Calculated properties

r2SCAN+U shifted to the HSE06 gap gives Ba2NdMoO6 (space group C2/m) a refractive index at long wavelengths of 2.19, an electronic permittivity of 4.82, a refractive index at 589 nm of 2.28, a birefringence at long wavelengths of 0.054, a birefringence at 589 nm of 0.069 and an onset of direct absorption at 1 per μm of 3.08 eV.

hybrid DFT (HSE06) gives CsPbCuS2 (space group P2/c) a theoretical least direct gap of 1.76 eV, a theoretical band gap with spin-orbit coupling of 1.41 eV and a theoretical least direct gap with spin-orbit coupling of 1.51 eV.

DFT (r2SCAN) gives ScV4Si3 (space group Amm2) a theoretical band gap of 0.00 eV.

DFT (r2SCAN) gives LaMnSi (space group P4/nmm) an interband ε2 (0.5 eV) of 26, an interband ε2 (0.75 eV) of 29, an interband ε2 (1 eV) of 30, an interband ε2 (1.25 eV) of 20, an interband ε2 (1.5 eV) of 18 and an interband ε2 (2 eV) of 19.